Simulation summary

- Cs3Tl2Br7 [I4/mmm]: DFT-HSE06 computed band gap 0.00 eV
- La2MgPt2Al3 [Cm]: DFT-r2SCAN reflectance (450 nm) 52 %, reflectance (550 nm) 56 %, reflectance (633 nm) 57 %, reflectance (650 nm) 57 %
- VNiPd4 [C2/m]: DFT-r2SCAN electrons per atom (filled shells, V 3d) 3.7, band centre from the Fermi level (filled shells, V 3d) -2.09 eV, electrons per atom (filled shells, Ni 3d) 8.7, band centre from the Fermi level (filled shells, Ni 3d) -1.84 eV, electrons per atom (filled shells, Pd 4d) 9.3, band centre from the Fermi level (filled shells, Pd 4d) -3.19 eV
- FeOF [Pmn21]: DFT-r2SCAN mean spins with what they induce (Fe) 4.68 μB
- Ta3VCr7Al [P3m1]: DFT-r2SCAN interband ε2 (3 eV) 23, interband ε2 (5 eV) 12
- Cs3ReH8 [I-42m]: DFT-HSE06 computed least direct gap 2.93 eV, computed band gap with spin-orbit coupling 2.93 eV, computed least direct gap with spin-orbit coupling 2.93 eV
- C7H11NNiO8 [P-1]: r²SCAN+U+rVV10 electrons per atom (filled shells, N 2p) 3.6, band centre from the valence band top (filled shells, N 2p) -4.72 eV, electrons per atom (filled shells, H 1s) 0.5, band centre from the valence band top (filled shells, H 1s) -6.73 eV, electrons per atom (filled shells, Ni 3d) 8.2, band centre from the valence band top (filled shells, Ni 3d) -2.18 eV
- Au2Am(SO4)4 [C2/m]: r²SCAN shifted to the HSE06 gap refractive index at long wavelengths 1.89, electronic permittivity 3.57, refractive index at 589 nm 2.28, birefringence at long wavelengths 0.272, birefringence at 589 nm 0.960, onset of direct absorption at 1 per μm 1.98 eV
- Ag3ZnGa3 [P63/m]: DFT-r2SCAN volume 16.7 Å³/atom
- Co2GeAs [P21/c]: DFT-r2SCAN interband ε2 (0.5 eV) 12, interband ε2 (0.75 eV) 14, interband ε2 (1 eV) 21, interband ε2 (1.25 eV) 26, interband ε2 (1.5 eV) 31, interband ε2 (2 eV) 19
- Ba2Au3P [Pmm2]: DFT-r2SCAN states at the Fermi level per eV per atom of its element (Ba 5d) 0.45, states at the Fermi level per eV per atom of its element (Au 5d) 0.049, states at the Fermi level per eV per atom of its element (P 3p) 0.28
- Sn3Bi [P4/mmm]: r²SCAN+rVV10 states at Fermi level with spin-orbit coupling 0.63 per eV per atom
- CaRu2Zn2B [P4/mmm]: DFT-r2SCAN volume 15.8 Å³/atom
- Ti3CAs [Cmcm]: DFT-r2SCAN electrons per atom (filled shells, Ti 3d) 2.9, band centre from the Fermi level (filled shells, Ti 3d) -2.17 eV, electrons per atom (filled shells, C 2p) 3.4, band centre from the Fermi level (filled shells, C 2p) -3.47 eV, electrons per atom (filled shells, As 4s) 1.5, band centre from the Fermi level (filled shells, As 4s) -11.98 eV
- Y3GeS2 [P-3m1]: DFT-r2SCAN shear modulus 52.9 GPa, Young's modulus 130 GPa, Poisson ratio 0.23, density 4.89 g/cm³, hydrostatic bulk modulus 79.9 GPa, universal anisotropy index 0.52
- RbLi2Au2Sb2 [R-3m]: r²SCAN+rVV10 field gradient's asymmetry (Sb) 0.00, quadrupole coupling size (Sb) 346 MHz, highest NQR line (Sb) 104 MHz
- C7H11NO4 [P21]: r²SCAN+rVV10 mean Bader charge (C) 0.54 e, mean Bader charge (H) 0.21 e, mean Bader charge (O) -1.21 e, mean Bader charge (N) -1.28 e
- Sc2ZrPdCu2Al3 [Amm2]: DFT-r2SCAN field gradient Vzz (Sc) -2.29 ×10²¹ V/m², field gradient's asymmetry (Sc) 0.08, quadrupole coupling size (Sc) 12.2 MHz, highest NQR line (Sc) 2.61 MHz, field gradient Vzz (Zr) -3.53 ×10²¹ V/m², field gradient's asymmetry (Zr) 0.43
- Ir3Te4S2 [C2/m], 193Ir Mössbauer spectrum: DFT-r2SCAN mean isomer shift against Ir metal -0.66 mm/s
- Cs2Ac2HfSe6 [C2/m]: r²SCAN+rVV10 nearest neighbours (Hf–Se) 2.71 Å, nearest neighbours (Ac–Se) 3.09 Å, nearest neighbours (Cs–Se) 3.58 Å
- SrMn2CrF8 [Cmmm]: r²SCAN+U hole mass (along b) 1.9 m_e
- ZrV2Ru3 [P4/mmm]: DFT-r2SCAN mean interband ε2 from 800 to 2500 nm 46
- Sc5RuRh4 [P4/mmm]: DFT-r2SCAN reflectance (450 nm) 33 %, reflectance (550 nm) 42 %, reflectance (633 nm) 57 %, reflectance (650 nm) 59 %
- AcCd3P3 [P63/mmc]: r²SCAN+rVV10 hole mass (in the ab plane) 0.38 m_e, hole mass (along c) 1.6 m_e
- La2PtCu3 [Pmm2]: DFT-r2SCAN electrons per atom (filled shells, La 5d) 2.2, band centre from the Fermi level (filled shells, La 5d) -2.56 eV, electrons per atom (filled shells, La 4f) 0.2, band centre from the Fermi level (filled shells, La 4f) -2.25 eV, electrons per atom (filled shells, Pt 5d) 9.0, band centre from the Fermi level (filled shells, Pt 5d) -3.40 eV
- Na3U2TiS6 [C2/m]: DFT-r2SCAN states at Fermi level with spin-orbit coupling 0.30 per eV per atom
- Rb3Fe2S4 [Pnma]: r²SCAN+rVV10 electron density of states mass 15 m_e, effective density of conduction states at 300 K 1.5e+21 per cm³, distance to the next conduction band of its spin 0.00 eV, hole density of states mass 18 m_e, effective density of valence states at 300 K 1.9e+21 per cm³, distance to the next valence band of its spin 0.00 eV
- KBiZn2Cl8 [R-3]: r²SCAN+rVV10 electron effective mass 1.10 m_e
- Y2Ru3Rh [R-3m]: DFT-r2SCAN states at the Fermi level 0.79 per eV per atom
- Sr2Ir2Si [C2/c]: DFT-r2SCAN interband ε2 (3 eV) 13, interband ε2 (5 eV) 5.8
- Sr2LaInSe4 [P2/m]: r²SCAN+rVV10 elastic constant (C44) 33.7 GPa, elastic constant (C55) 34.4 GPa, elastic constant (C66) 23.8 GPa, elastic constant (C15) -17.2 GPa, elastic constant (C25) 11.9 GPa, elastic constant (C35) -0.2 GPa
- RbInP2S7 [C2]: r²SCAN+rVV10 formation energy -0.66 eV/atom